Computed values

* PbSnSrBaO₆ in Pmm2: SevenNet-0 (machine-learned potential) V/N 15.3 Å³ per atom
* TlI, two-dimensional crystal, +2% biaxial strain in its plane: DFT (PBE) ionization potential 5.48 eV
* Ca2HfTeO6 in C2/m: DFT (PBE) V/N 13.8 Å³ per atom
* AgTe in Pnma, -3.6% biaxial strain in the (001) plane: DFT (PBE) maximum first-shell bond length around tellurium 3.342 Å, strain along the (001) plane normal 5.070 %
* Ni₂Co₅SiGe₃ in P6̄m2, at 6 GPa: DFT (PBEsol) volumetric strain -2.773 %
* BC8 Si: DFT (PBE) energy relative to the diamond cubic phase 159.5 meV/atom
* CoVSi in P6̄2m: PET-OMat-S (machine-learned potential) wavenumber of the lowest-lying optical phonon at the Brillouin zone centre (negative if imaginary) 107.1 1/cm
* Zr3Co2Al in Fd-3m: DFT (PBE) formation energy -0.38 eV/atom
* ReWSe₃Te, two-dimensional crystal: DFT (PBE) computed energy band gap 0.00 eV
* NbTaLi₂O₆ in R3: CHGNet 0.3.0 (machine-learned potential) V/N 11.0 Å³ per atom
* NiCoRu₂Si₈ in P4mm: DFT (PBE) cell parameter a 3.796 Å, lattice parameter c 11.74 Å, density ρ 5.346 g cm⁻³, average distance from each atom to its closest neighbor 2.372 Å, minimum distance from Si to its nearest neighbors 2.303 Å, maximum first-shell bond length around silicon 2.756 Å
* FeNiB in Fmmm, +1.5% uniaxial strain along [001]: DFT (PBE) computed energy band gap 0.00 eV